1. Bi3SBr3 (No. 12): DFT-HSE06 computed least direct gap 0.64 eV